## Pd-Ag-Zn compound PdAg$_4$Zn$_5$ (P4/mmm), (101) facet, 6.0-Å-thick slab
hybrid DFT (HSE06) results
remark: doubtful: it includes the strain energy of another functional's geometry
surface energy γ: 1.08 J m-2

## 2H-niobium diselenide (P6$_3$/mmc), S$_{Se}$ defect, substituted fraction x = 1/16
r2SCAN+D3(BJ) results
substitution energy: -0.55 eV